We ran PBE0-D3(BJ) on the gas-phase reaction ZrCl3Br → ZrCl2Br + Cl and found that its r(Zr-Cl), leaving ligand, reactant geometry is 2.315 angstrom, its overall Wiberg-Mayer bond order between the leaving ligand and the rest of the complex is 1.07, its relaxed force constant (1/compliance constant) of the scissile bond is 249 N/m, its Bader charge of the leaving ligand in the reactant is -0.59 e and its bond snapping energy (electronic, unrelaxed fragments) is 501 kJ mol⁻¹. We ran scalar-relativistic LDA on a single gas-phase pair of neutral H and Au atoms (lowest electronic state found, classical scattering by the repulsive part of the potential, by centre-of-mass energy) (remark: not checked against measurements) and found that its transport cross section at 100 eV is 1.16 Å², its transport cross section at 300 eV is 0.596 Å², its transport cross section at 1000 eV is 0.235 Å² and its transport cross section at 3000 eV is 0.0868 Å². When gaseous CF3OCH2 is calculated with ωB97M-V//ωB97X-D3(BJ) (remark: not checked against measurements), the adiabatic ionization potential is 8.04 eV. When an N dangling bond (backed by two Si) with S in place of the N near the interface of SiO2 on Si3N4 (6.0 Å into the amorphous Si3N4 from interface 2) is calculated with TASK (remark: one site in one model; one charge is only metastable; the glass itself may hold the carrier; the same calculation in HSE06 missed its lab check), the (+2/+1) charge transition level above the VBM of amorphous Si3N4 is -0.65 eV and the (+1/0) charge transition level above the VBM of amorphous Si3N4 is -0.34 eV. We ran transition-state theory on rev-vdW-DF2//r2SCAN+rVV10 on tricarbonyl(2,3-dimethylbutadiene)ruthenium adsorbed on a full inhibitor layer of butylphosphonic acid (bound by BuPO3H2 → PC4H10O3* + ½ H2; 5.6 per nm²) on clean (100) surface of TiN (1.78 nm² cell, gas at 10 Pa) (remark: not checked against measurements; with estimated vibrations) and found that its base-10 logarithm of the equilibrium fractional coverage of the intact adsorbate at 250 °C, without reactions is -11.6. We ran HSE06 on r2SCAN geometries on an In atom (bonded to 6 O; 3.20 Å from the defect) at interstitial H (charge -1; as H on metal; nearest metals Zn at 1.8 Å, In at 1.9 Å, Ga at 2.7 Å, In at 3.2 Å and Ga at 3.2 Å) in amorphous In-Ga-Zn oxide (In:Ga:Zn = 1:3:2) (remark: such values missed their lab check, which had only other elements; a learned potential made the glass; usually not the lowest form at this charge) and found that its ¹¹⁵In quadrupolar coupling constant C_Q is -256 MHz. When an O atom (bonded to 1 In, 1 Ga and 1 Zn; 3.13 Å from the defect) at interstitial H (charge -1; as a hydroxyl; nearest metals Zn at 2.5 Å, Ga at 2.8 Å, In at 2.8 Å, In at 3.0 Å and In at 3.0 Å) in amorphous multicomponent oxide with In, Ga and Zn cations in a mole ratio of 2:1:1 is calculated with DFT-r2SCAN (remark: such values missed their lab check; a learned potential made the glass; it may ionize in a larger cell; metals trap two of the electrons, and in HSE06 such forms are almost never as stable as charge +1), the ¹⁷O quadrupole coupling C_Q (eQV_zz/h) is 3.98 MHz and the quadrupolar asymmetry parameter ηQ is 0.72. When the reaction Co(PF3)4* → Co(PF3)3* + PF3* on Al/Co-terminated CoAl(110) is calculated with RPBE//rev-vdW-DF2 (remark: this method puts whole depositions too far uphill), the reaction energy relative to isolated adsorbed species, without coadsorbate interactions is -1.92 eV. When the reaction Ru(CO)* → Ru* + CO* on Ru(0001) is calculated with harmonic transition-state theory on rev-vdW-DF2 (remark: this method missed its lab check on barriers), the log10 of the forward rate constant in s⁻¹ at 200 °C is 10.0, the log10 of the forward rate constant in s⁻¹ at 300 °C is 10.5, the log10 of the forward rate constant in s⁻¹ at 400 °C is 10.9 and the lg(k_rev/s⁻¹) at 300 °C, site-normalised, unit coverages is 8.5. When a vacancy of In in bixbyite In2O3 (space group Ia-3) (on the In site with 6 O neighbours at a mean 2.19 Å, net spin 2 μB at charge +1 and 1 μB at charge 0) is calculated with DFT-r2SCAN (remark: the same atoms are lower as another defect; the host also self-traps holes; such energies were too low in their lab check), the vertical photoionization energy for hole emission from charge state +1 is 0.72 eV. We ran ωB97M-V//PBE0-D3(BJ) on the gas-phase reaction Hf(NMe2)2(OH)2 → Hf(NMe2)(OH)2 + NMe2 (remark: not checked against measurements) and found that its DH_298 (bond dissociation enthalpy) is 376.2 kJ mol⁻¹, its ΔG (298 K, 1 bar) is 325 kJ mol⁻¹, its ΔG (500 K, 1 bar) is 290 kJ mol⁻¹ and its ΔG (700 K, 1 bar) is 256 kJ mol⁻¹. When P at the fcc Ir Σ5 (310)[001] symmetric tilt GB (most stable site, one solute atom per 0.94 nm²) is calculated with DFT-r2SCAN, the distance from the P solute to the nearest Ir atom is 2.29 angstrom, the atoms-in-molecules (AIM) charge of the P solute atom is 0.28 e and the atomic volume of the P solute (Voronoi) is 12.8 Å^3. When the gas-phase dissociation AlH2(vinyl) → AlH(vinyl) + H is calculated with PBE0-D3(BJ)//ωB97X-D3(BJ) (remark: not checked against measurements), the bond dissociation energy (BDE) at 0 K is 3.41 eV. When the gas-phase reaction AsH2(NiPr2) → AsH3 + iPrN=CMe2 is calculated with transition-state theory on ωB97M-V//PBE0-D3(BJ) (remark: not checked against measurements; unsure, as CCSD(T) disagrees), the lg(k∞/s⁻¹) at T = 200 °C is -16.0, the lg(k∞/s⁻¹) at T = 300 °C is -10.8 and the lg(k∞/s⁻¹) at T = 400 °C is -7.2. When the Al adatom on Al-terminated θ-CuAl2(110) (top atoms shifted to the lowest form found in the cut's own cell) is calculated with PBEsol + transition-state theory with r2SCAN vibrations (remark: the same calculation in r2SCAN missed its lab check on pure metals' adatoms), the log10 of the defect diffusivity perpendicular to [1-11] in cm²/s at 300 °C is -6.9, the decimal logarithm of the thickness-weighted surface mass diffusivity δD in cm³/s at 100 °C, across [1-11], in the stoichiometric crystal is -22.1, the decimal logarithm of the thickness-weighted surface mass diffusivity δD in cm³/s at 300 °C, across [1-11], in the stoichiometric crystal is -17.9 and the decimal logarithm of the thickness-weighted surface mass diffusivity δD in cm³/s at 400 °C, across [1-11], in the stoichiometric crystal is -16.7. When the gas-phase reaction Zr(NMe2)2(OiPr)2 → Zr(NMe2)2(OiPr) + OiPr is calculated with a collision-limit estimate on ωB97M-V//PBE0-D3(BJ) (remark: not checked against measurements), the log₁₀ of the upper-bound high-pressure-limit rate coefficient in s⁻¹ at 200 °C is -34.1, the log₁₀ of the upper-bound high-pressure-limit rate coefficient in s⁻¹ at 300 °C is -24.6 and the log₁₀ of the upper-bound high-pressure-limit rate coefficient in s⁻¹ at 400 °C is -18.0. We ran harmonic transition-state theory on optB88-vdW//rev-vdW-DF2 on the reaction SiHF3* → SiF3* + H* on Rh(111) (remark: the same calculation in rev-vdW-DF2 missed its lab check on barriers; it probably has a faster way to split; no saddle was found on the path) and found that its log10 of the forward rate constant in s⁻¹ at 200 °C is 12.6, its log10 of the forward rate constant in s⁻¹ at 300 °C is 12.7, its log10 of the forward rate constant in s⁻¹ at 400 °C is 12.9, its lg(k_rev/s⁻¹) at 300 °C, site-normalised, unit coverages is 2.5 and its log10 of the probability of reaction per surface impingement from the gas at 300 °C is -0.3. We ran ωB97M-V/SMD//B3LYP-D4 on the F⁻-promoted hydrolytic rupture of the silicon–silicon bond in a Si(SiH3)(OH)2-SiH3 cluster representing silicon in aqueous medium (3 further explicit waters, etchant at 1 mol/L, associative path) (remark: this method missed its lab check) and found that its electronic energy of the post-reaction complex with respect to the separated reactants is -160.7 kJ mol⁻¹. When the surface step MoO2Cl2* + Al* → MoO2Cl* + AlCl* on the (111) face of molybdenum is calculated with r2SCAN+rVV10//rev-vdW-DF2 (remark: this method puts whole depositions too far uphill), the reaction energy relative to isolated adsorbed species, without coadsorbate interactions is -0.26 eV. We ran rev-vdW-DF2 on an adlayer of CN on Si-terminated PtSi(011) (axes b < a < c) (1.58 nm² cell) (remark: the surface itself rearranges) and found that its Φ at 5.7 adsorbates per nm² is 7.70 eV, its Bader net charge per adsorbed species (mean) at 5.7/nm² is -0.77 e, its Φ at 6.3 adsorbates per nm² is 7.91 eV and its Bader net charge per adsorbed species (mean) at 6.3/nm² is -0.72 e. When Ti on Cu's site at the extrinsic stacking fault on (111) in copper (space group Fm-3m, cubic) is calculated with RPBE on r2SCAN geometries (remark: not checked against measurements), the ΔE_seg (site adjacent to the fault plane, nearest position, negative = segregation favored) is -0.024 eV. We ran optB88-vdW//rev-vdW-DF2 on Hf(CH3O)(MeCp)2(CH3)(NH2) adsorbed on Hf/N-terminated HfN(100) (remark: the same calculation in rev-vdW-DF2 missed its lab check; the program warned about an electronic state; some starts fell apart, so it may be short-lived) and found that its formation energy referenced to solid Hf and gas-phase CH4, H2O, NH3 and H2 is 7.68 eV. We ran RPBE on rescaled rev-vdW-DF2 geometries on Ag in place of one Ni atom 0.5 Å below the Ni/Si-terminated NiSi(111) surface (axes b < a < c) (remark: the same calculation in rev-vdW-DF2 missed its lab check on pure metals) and found that its formation energy of substitutional Ag on the Ni site, referenced to solid Ag and ferromagnetic solid Ni is 0.97 eV and its segregation energy relative to the equivalent site 4.0 Å below the surface (negative if this site is favored) is -1.37 eV. When the reaction Ni(Me-amd)* → Ni* + Me-amd* on Al/Ni-terminated NiAl(110) precovered with 4.3 CN per nm² (0.94 nm² cell, Me-amd: N,N'-dimethylacetamidinate) is calculated with RPBE//rev-vdW-DF2 (remark: the layer rearranges into a higher form than its reference, and a lower one may exist; the saddle has no imaginary mode on a rigid slab; the search may have missed a lower arrangement of the layer), the reverse reaction barrier with respect to separately adsorbed products is 0.78 eV.